DFT results

monoclinic PbAl2TiO6 (C2/c, monoclinic); HSE; shortest interatomic distance d_min 1.794 angstrom